DFT results

With r2SCAN+D4, we obtain for In3Se2 (space group No. 166) a volume per atom of 26.5 Å3/atom.

Calculations on Ni2CuAl4 (space group No. 160) with r²SCAN yield a volume per atom of 13.2 Å3/atom.

With GGA-PBEsol, we obtain for TiW2NbO8 (space group No. 44) a volume per atom of 11.1 Å3/atom.

With SevenNet-l3i5 (machine-learned potential), we obtain for La3SiC2O9F3 (space group Amm2) a volume per atom of 13.3 Å3/atom.